Computed values

Formula  Symmetry  Case  Theory  Remark  Result  experimental value
hexagonal titanium(II) sulfide  No. 187  uniaxial [0001] strain of +2%, laterally clamped  PET-OMAD-S (machine-learned potential)  without LO-TO splitting  top zone-centre optical mode 378 1/cm  -
tetragonal Co₃FeMnPd₃  No. 99  -  DFT (PBEsol)  -  density of states N(E) averaged over approximately EF ± 0.2 eV 0.990 states/eV per atom; spin polarization near the Fermi level -35.31 %; maximum site-projected spin moment 3.249 Bohr magnetons  -
Na  Im-3m  at 4 GPa  r2SCAN+D3(BJ)  -  density of states N(E) averaged over approximately EF ± 0.2 eV 0.370 states/eV per atom; ⟨vF⟩ 11.95 10⁵ m/s; direction-averaged ωp 7.076 eV; product of resistivity and electron mean free path, averaged over directions 11.40 10⁻¹⁶ Ω m²  Na (bcc, Im-3m) at ambient pressure: plasma energy 5.71 eV (optical)
trigonal In₂SSe  No. 164  -1.5% (0001) biaxial strain  PBE+D3(BJ)  -  E(ε) − E(0) 3.377 meV atom⁻¹; ⟨σ∥⟩ (tension positive) -1.300 GPa  -
orthorhombic Ag₃Pd₃Sn₂  No. 25  -  PET-OMat-S (machine-learned potential)  -  E_f -0.26 eV/atom  -
tetragonal Au₃Mn₂Rh₃  No. 115  -  DFT (PBEsol)  -  E_f -0.02 eV/atom  -
rhombohedral Co₃PdSi₄  No. 146  -  GFN1-xTB (tight binding)  without LO-TO splitting  top zone-centre optical mode 380 1/cm  -
rhombohedral AgIn  No. 166  -  DFT (PBE)  -  computed band gap Eg 0.00 eV  -
trigonal Al₃As₂Sb  No. 156  uniaxially strained by +0.75% along [0001]  r2SCAN+D3(BJ)  -  E(ε) − E(0) 0.548 meV atom⁻¹; stress along the uniaxial loading direction (positive for tension) 0.950 GPa  -
hexagonal N₆Nb₅Ta  No. 187  -  SevenNet-0 (machine-learned potential)  -  average volume per atom 10.9 Å³ per atom  -
monoclinic C₄GeSi₃Sn₂  No. 8  +3% biaxial strain parallel to (001), zero out-of-plane strain  SevenNet-l3i5 (machine-learned potential)  -  E(ε) − E(0) 24.96 meV atom⁻¹; ⟨σ∥⟩ (tension positive) 8.517 GPa  -
tetragonal Mg₇V  No. 139  -  PET-OMat-S (machine-learned potential)  doubtful  E_f 0.16 eV/atom  -
rhombohedral CoIrSi₄  No. 166  pressurized to 1.5 GPa  DFT (r2SCAN)  -  unit cell dimension a 3.844 angstrom; lattice constant c 19.32 angstrom; theoretical density 7.325 g/cc; average nearest-neighbor distance 2.305 angstrom; mean bond length between the Ir site and its 8 nearest neighbours 2.442 angstrom  -
CdHg4S5  R3m  -  Stillinger-Weber (force field)  without LO-TO splitting  top zone-centre optical mode 368 1/cm  -
hexagonal Au₃Sn  No. 187  pressurized to 10 GPa  DFT (PBE)  -  density of states N(E) averaged over approximately EF ± 0.2 eV 0.304 states/eV per atom; ⟨vF⟩ 11.45 10⁵ m/s  -
CdC6  P6/mmm  at 3 GPa  DFT (PBE)  -  average volume per atom 14.3 Å³ per atom  -
Pd8Ge3Si  Pmm2  at 4 GPa  DFT (LDA)  -  density of states N(E) averaged over approximately EF ± 0.4 eV 0.429 states/eV per atom  -
orthorhombic HgSe₆Te₂Zn₇  No. 38  -  Stillinger-Weber (force field)  without LO-TO splitting  top zone-centre optical mode 322 1/cm  -
rhombohedral As₃In₅P₂  No. 160  -  DFT (PBEsol)  without LO-TO splitting  top zone-centre optical mode 316 1/cm  -
indium monoselenide  -  two-dimensional (2D) nanosheet  DFT (r2SCAN)  without LO-TO splitting  top zone-centre optical mode 230 1/cm  -
Ge3SiO8  C2/m  -1% uniaxial strain along [001]  DFT (r2SCAN)  -  computed lowest direct bandgap 3.151 eV  -
monoclinic C₆Si₅Sn  No. 6  +1.5% biaxial strain parallel to (001), zero out-of-plane strain  PBE0@PBE  -  computed lowest direct bandgap 2.708 eV  -
Cr2O3  R-3c  -  DFT (r2SCAN)  doubtful  orientationally averaged effective hole mass (harmonic average) 2.866 mₑ  -
orthorhombic C₂GePb₃  No. 44  -  PBE+D3  -  average volume per atom 22.9 Å³ per atom  -